First-principles data

[r2SCAN+rVV10] uncharged 180° DW, SnS-type monolayer SiTe, wall started between rows of atoms, periodic cell of 10 unit cells holding two walls (remark: not checked against measurements; the gap closes, so it's sensitive to the k-mesh; the wall may be at a saddle, and functionals differ widely): domain wall energy (negative if stripe domains are favored) = 113.33 meV/Å
[optB88-vdW//rev-vdW-DF2] Ir(CH₂CHCH₂)* → Ir* + CH₂CHCH₂* (IrSi(011), b < a < c, Si-terminated, precovered with 15.3 Si nm⁻²), lateral cell area: 1.57 nm² (remark: the same calculation in rev-vdW-DF2 missed its lab check on clean surfaces' barriers; the surface itself rearranges; an adsorbed state may be short-lived; the layer is metastable; no saddle was found on the path): energy of the highest point on the proposed path relative to the adsorbed reactant = 0.49 eV, energy at the proposed path's maximum minus that of the non-interacting adsorbed products = 0.29 eV
[DD-RSH-CAM] Zn4SeS3 [P-43m], Sn on Zn's site, an ordered alloy (remark: a charge may not be stable): zero-phonon line (ZPL) for hole capture at q = +1 = 1.93 eV, lattice relaxation energy for hole capture by the +1 charge state = 0.78 eV, mean phonon energy of the q → q + 1 hole-capture transition with q = +1 = 32 meV, Huang–Rhys factor S (lower bound, hole capture, q = +1) = 24.3, classical barrier for nonradiative hole capture in charge state +1 = 0.42 eV, luminescence peak if a centre of charge +1 captures a hole radiatively = 1.14 eV
[binary-encounter-Bethe (BEB) theory on G0W0 levels//ωB97X-D3(BJ)] gaseous Ge(tBu)Cl3, name: (tert-butyl)trichlorogermane (remark: this method missed its lab check): maximum total electron-impact ionization cross section = 24.6 Å²
[PBEsol on HSE06 geometries] Si(001)–SiO₂ interface subjected to a biaxial compression of 1.5%, Si vacancy (charge -2; 2.1 Å into the Si from the interface; nearest its centre are Si at 1.4 Å, Si at 2.1 Å and Si at 2.1 Å) in a stack (remark: atoms' shifts narrowly missed their lab check; one small model of the interface): initial-state Si 2p binding energy shift due to the defect, for a single atom 1.4 Å from the defect centre = 0.05 eV, initial-state Si 2p core-level shift (CLS) in binding energy due to the defect for a single atom at 2.1 Å from its centre (3rd highest in value of 3 inequivalent sites there) = -1.21 eV, initial-state ΔBE(Si 2p) due to the defect (single atom, 2nd highest ΔBE of 3 site types 2.1 Å from defect center) = -1.04 eV, initial-state Si 2p core-level shift (CLS) in binding energy due to the defect for a single atom at 2.1 Å from its centre (highest in value of 3 inequivalent sites there) = -0.78 eV, initial-state O 1s binding energy shift due to the defect, for a single atom 2.5 Å from the defect centre = -0.96 eV, initial-state O 1s binding energy shift due to the defect, for a single atom 2.9 Å from the defect centre = -0.99 eV
[rev-vdW-DF2] NH₂/NH-terminated β-Si₃N₄(0001) (6.0 NH₂ nm⁻², 6.0 NH nm⁻²), band of the scissor of NH2 bonded to Si (3 modes per cell) at the reacting site before the step N-H* + Mo(NtBu)2(NMe2)2 → N-Mo(NtBu)2(NMe2)* + HNMe2, A_cell = 1.5 nm² (remark: not checked against measurements): IIR per cell (E ⊥ surface) = 87 km/mol
[PBE0-D3(BJ) on r2SCAN+rVV10 geometries] a-Al₃O₃N, reaction Al-O + NH3 → Al-NH2 + H-O of one molecule with one Al-O bond, at one Al–O bond (1.98 Å) chosen for its low-lying transition state, where the attacked Al has 4 O and 1 N neighbors and the leaving O has 3 Al, at 89° and 138° to the bond (remark: a learned potential made the glass; the attacked bond doesn't fully break; a higher saddle may lie on the way): calculated Γ-point band gap of the cell at the transition state = 5.61 eV
[r2SCAN on r2SCAN+rVV10 geometries] bare rutile TiO2(110), surface Ti atom (bonded to 5 O, and to C of the adsorbate; 0.9 Å below the adsorbate-free surface's top heavy atom) beside the adsorbed product of the step InMe3 → InMe2* + Me*, coverage 0.87 per nm² (remark: the product may have lower forms): Q_Bader of Ti (ground state) = 2.21 e
[rev-vdW-DF2] bare Pd(111), ordered monolayer of the amine C10H6F17N (R-NH2 → RNH2*, R = 1H,1H,2H,2H-perfluorodecyl), 2.54 molecules per nm², 1 per cell (remark: not checked against measurements; r2SCAN+rVV10's magnetism here may be an artefact): monolayer formation energy per molecule from the uncoated substrate and the vapor (negative values favorable) = -1.79 eV, reaction energy per unit area relative to the uncoated surface and gas-phase molecules (negative = favorable) = -4.5 eV/nm², WF of the uncoated surface = 5.57 eV
[PBEsol] amorphous InGaZnO4 with 6.9 OH per nm², band of the bend of OH bonded to Ga and In (mixed with the Hf-O stretch of OH bonded to Hf and In; the lower in wavenumber of 2 such; one mode per cell) at the reacting site before the step O-H* + O-HfCl3* → (O)2HfCl2* + HCl (earlier: HfCl4 binds at O-H and loses Cl as HCl), 1.2 nm² cell (remark: not checked against measurements; one small patch, and a learned potential made the glass): IIR per cell (E ⊥ surface) = 2.8 km/mol
[PBE0-D3(BJ)/SMD//B3LYP-D4] breaking of the Ga-O bond by H₃PO₄(aq) in gallium silicate modeled as the cluster Ga(OH)₂(H₂O)-OSi(OH)₃, 3 added explicit waters, c(etchant) = 1 mol/L, via initial addition of the new group to the metal (remark: this method missed its lab check; the change with temperature is unreliable; the metal has fewer neighbors than in many solids, so may react far more easily than its film; the metal may hold too few waters; ωB97M-V's barriers on metals are below measured ones; forms with a further bridge, which can be much lower, were left out): log10 k (Eyring, per bond, k in s⁻¹, 80 °C, 1 M etchant) = 9.5, log10 k (Eyring, per bond, k in s⁻¹, 160 °C, 1 M etchant) = 9.4
[r2SCAN+rVV10//rev-vdW-DF2] Al(N(CH3)2)3 adsorbed on Al/Ni-terminated NiAl(110) precovered with 3.0 (EtCp) per nm², lateral cell area: 1.64 nm² (remark: the same calculation in rev-vdW-DF2 missed its lab check on clean surfaces; it may split as it lands; it binds differently on the clean surface): adsorption energy penalty vs. the clean surface (positive = weaker binding) = 1.86 eV
[HSE06 ΔSCF on r2SCAN geometries] amorphous multicomponent oxide with In, Ga and Zn cations in a mole ratio of 3:1:2, Ga atom (with a share of the trapped electrons; neighbours O at 1.87, 1.97 and 2.01 Å; nearest metal Zn at 2.47 Å; 4.79 Å from the defect) at interstitial H (charge -1; as a hydroxyl; nearest metals Ga at 2.3 Å, Zn at 2.6 Å, In at 2.7 Å, Ga at 2.8 Å and In at 2.8 Å) (remark: not checked against measurements; a learned potential made the glass; it may ionize in a larger cell; metals trap two of the electrons, and in HSE06 such forms are almost never as stable as charge +1; without the cell's charged background, about 0.2 eV higher per unit of positive charge): Ga 2p XPS binding energy shift vs. the mean over Ga atoms in the defect-free film = -1.17 eV
[r²SCAN] carborundum [P6₃mc, #186], Mo_Si at a 90° Si-core Shockley partial on the (0001) basal plane, 4H polytype, Burgers vector 1/3⟨1-100⟩, line along ⟨11-20⟩, glide plane (0001), core structure: glide set, with the single-period reconstruction, one defect per 12.3 Å of line: shortest bond length of Mo at the dislocation core in the 0 charge state = 2.00 Å, Löwdin Q(Mo), core site, charge state 0 = 0.80 e, m_Hirshfeld(Mo) at the dislocation core, q = 0 = 1.40 Bohr magnetons, lowest-energy site to core center distance (q = 0) = 1.2 Å, excess Voronoi volume of its most stable site in the clean dislocation core, for charge state 0 = 10.5 %
[r2SCAN + Kubo-Greenwood on PBEsol geometries] cobalt disilicide [Fm-3m, #225], randomly distributed Ni_Co substitutional defects, 25.1 defects per 100 lattice sites, i.e. 75% of the Co sublattice, static lattice, directionally averaged (remark: the extrapolation to zero broadening is over 20% unsure; functionals differ widely on it): residual (zero-temperature) resistivity = 4.1 micro-ohm cm, ρ_res/c (c = defect concentration) = 0.16 μΩ cm per % of sites
[HSE06-D3(BJ)//r2SCAN+rVV10] fluorinated rutile SnO₂(110) surface with F coverage of 9.3 nm⁻², reaction Sn* + F* + CH3SH(g) → Sn(SCH3)* + HF(g) at a top Sn atom (originally bonded to 5 O and 1 F), A = 1.29 nm² per surface cell (remark: not checked against measurements; a structure isn't fully relaxed; its electronic state is in doubt; sensitive to the slab's thickness): reaction energy for uptake of the ligand = -0.24 eV
[HSE06] α-quartz silicon dioxide [P3₂21, #154], C_O–Cuᵢ pair, charge +2, spin 1/2, about C1 symmetry, nucleus: Si with 3 O at 1.57 to 1.68 Å and 1 C at 1.84 Å, 1.84 Å from the atom with the most spin (remark: may be spin-contaminated; the isotropic part lacks core polarization): ²⁹Si HFC Axx (principal value of smallest magnitude) = 24.3 MHz, middle principal silicon-29 HFC value by magnitude = 29.5 MHz, silicon-29 hyperfine interaction along the principal axis of strongest coupling = 32.3 MHz
[HSE06 on r2SCAN geometries] InAlP₂ in space group P-4m2 doped to 1.4×10²¹ cm⁻³ with Ge on the P sublattice (6.25% of sites), chemically ordered alloy, periodic neutral impurities, r2SCAN lattice of the undoped host, spin-orbit coupling neglected (remark: not checked against measurements; unreliable, as the coarse k-mesh may polarize the carriers falsely; its carriers are neither clearly free nor bound): total magnetic moment per dopant = 1 Bohr magnetons, local magnetic moment of Ge = 0.20 Bohr magnetons, magnetic moment μNN on the neighbors of Ge = 0.13 Bohr magnetons
[r2SCAN+rVV10] initially bare tetragonal SrTiO3(001), TiO2-ended, after replacing 5.0 O per nm² by 2 Cl each, 1.21 nm² cell (remark: a rebuilt layer, which a real surface needn't reach): vacuum-referenced VBM of the slab's upper half = -7.14 eV, conduction band minimum of the slab's upper half relative to vacuum = -4.74 eV
[r2SCAN+rVV10] SiH2(NEt2)2 adsorbed on Si(100)-(2×1), with one NH2 and one H on each dimer, and every NH2 on the same side of the row, undissociated, 0.42 molecules/nm²: net Bader charge of the adsorbate = -0.01 e, change in vacuum level on adsorption = -0.13 eV
[rev-vdW-DF2] solid Mg(C6H8B)2 (C6H8B has SMILES CB1C=C[CH-]C=C1), molecular crystal, space group P21/c, 2 formula units per primitive cell: D_calc = 1.132 g/cc, unit cell dimension along the unique axis = 8.190 Å, lowest optical phonon frequency at Γ = 25 1/cm
[r2SCAN+rVV10//rev-vdW-DF2] Al(C2H5)3 adsorbed on Al-terminated θ-CuAl2(001) precovered with 3.3 (Cp) per nm², lateral cell area: 1.83 nm² (remark: the same calculation in rev-vdW-DF2 missed its lab check on clean surfaces): adsorption energy E_ads (negative = bound) = -1.09 eV
[HSE06 on r2SCAN+rVV10 geometries] Zr-doped 2H-WS₂ (P63/mmc) with 4.17% of W sites substituted (7.7×10²⁰ cm⁻³), layered bulk crystal, periodic neutral dopants, pristine r2SCAN+rVV10 cell, no SOC (remark: not checked against measurements; one dopant per cell can't show mixed charge states): free-carrier-to-dopant ratio n_free/N_dop (carriers in host bands) = 0.00
[RPBE] Al diffusion along the Rh(111)/β-Si₃N₄(0001) coincidence interface, 25:3 coincidence cell, rotation angle 30°, Si₃N₄ strained by 2% and 2% (remark: the same calculation in r2SCAN missed its lab check; an idealized interface): Em(Al_Rh–V_Rh) along [-101] = 1.70 eV, Em(Al_Rh–V_Rh) along [1-21] = 1.70 eV, Em of the Al interstitial/interstitialcy along [-101] = 1.96 eV, Em of the Al interstitial/interstitialcy along [1-21] = 1.96 eV
[transition-state theory on r2SCAN+rVV10] single Al adatom at a B-type step on Al(111) with Ag in every other edge site (remark: this method missed its lab check on barriers; the adatom is metastable, as it's lower once it enters or rearranges the surface; the added element's arrangement is assumed; only a scale, as the barrier is under 3 kT): single-path rate of terrace migration by hopping at 25 °C = 1.5e+12 s⁻¹, single-path rate of terrace migration by hopping at 100 °C = 1.6e+12 s⁻¹, single-path rate of terrace migration by hopping at 250 °C = 1.7e+12 s⁻¹, single-path rate of terrace migration by hopping at 400 °C = 1.8e+12 s⁻¹
[ωB97M-V/SMD//B3LYP-D4] breaking of the Si-O bond in a cluster model of SiO₂, Si(OSiH₃)(OH)₂-OSiH₃, on reaction with F⁻ in the aqueous phase, 2 additional explicit water molecules, 1 M etchant, associative mechanism (remark: this method missed its lab check; the change with temperature is unreliable): largest free energy barrier at 80 °C measured from the reactants or any preceding minimum = 61.9 kJ/mol, log10 k (Eyring, per bond, k in s⁻¹, 80 °C, 1 M etchant) = 3.7
[r2SCAN+rVV10//rev-vdW-DF2] step H₂O* → OH* + H* on O-precovered CsCl-type RuSi(110) (Ru/Si termination, 13.4 O nm⁻²), lateral cell area: 0.97 nm² (remark: the same calculation in rev-vdW-DF2 missed its lab check on clean surfaces' barriers; the surface itself rearranges; the layer has a lower arrangement that the search missed; the layer rearranges into a higher form than its reference, and a lower one may exist; may include a further rebuilding of the surface): reaction barrier measured from the adsorbed reactant = 1.08 eV
[ωB97X-D3(BJ)] pre-reaction complex of the gas-phase protolysis MoO₂Cl₂ + CH₃CH₂OH → MoO₂(CH₃CH₂O)Cl + HCl, singlet state: relative entropy at 298 K and 1 bar (vs. separated reactants) = -159.7 J/(mol K), sum of Hirshfeld charges on the atoms of the first reactant = -0.15 e
[PBEsol ΔSCF on r2SCAN+rVV10 geometries] bare Ge(100), with buckled dimers (p(2×2)), C atom (in C8H13Pt; bonded to 3 H and Pt; one of 2 alike) of reacted Pt(MeCp)Me3 (split into C8H13Pt (on Ge) and CH3 (on Ge)), coverage 0.78 per nm² (remark: its lab check passed, but had no case like this; other products may be lower): C 1s core ionization energy (relative to the vacuum level of the surface with no adsorbate, calibrated using one experimental peak) = 288.68 eV
[r2SCAN+rVV10] unpassivated GaAs(110) surface, etch step (*As)2(*AsH)GaBr → the surface without it + GaBr(g) (GaBr leaving; once the site has reacted with 1 HBr), 1.35 nm² slab model (remark: a structure isn't fully relaxed; it's only for a move to another site; the saddle may be that of another motion): Ga-As distance at the transition state (a bond that the reaction breaks, shortest of 3) = 2.95 Å, Ga-As distance at the transition state (a bond that the reaction breaks, longest of 3) = 5.18 Å
[HSE06] monoclinic zirconium oxide, La_Zr–Ta_Zr pair, charge -1, spin 1/2, about C1 symmetry, nucleus: O with 1 Zr at 2.02 Å, 1 Ta at 2.03 Å and 1 La at 2.41 Å, 2.03 Å from the atom with the most spin: p-projected spin magnetization within the atom's PAW sphere = -0.002 electrons
[harmonic transition-state theory on RPBE//rev-vdW-DF2] the reaction SiH3Cl* → SiH3* + Cl* on Si-terminated NiSi2(111) precovered with 5.2 CH2CHCH2 per nm², 1.15 nm² cell (remark: the surface itself rearranges; the layer has a lower arrangement that the search missed; the layer rearranges into a higher form than its reference, and a lower one may exist; the search may have missed a lower arrangement of the layer; only an estimate, as no saddle converged; the reactant is unbound in this method, so this means little): log10(k1/s⁻¹), forward step, T = 200 °C = -22.0, log10(k1/s⁻¹), forward step, T = 300 °C = -16.3, log10(k1/s⁻¹), forward step, T = 400 °C = -12.2